Computed values

Task: estimate the PBEsol result for substitutional Ar on the Mo site at the 1/2⟨111⟩ 71° mixed dislocation in molybdenum (Mo) (Im3̄m) (b = 1/2⟨111⟩, ξ ∥ ⟨111⟩, (110) glide plane, defect repeated periodically every 8.1 Å along the line).
Answer: nearest-neighbor distance of Ar in the bulk 2.73 angstrom and Löwdin charge of Ar in the bulk 0.43 e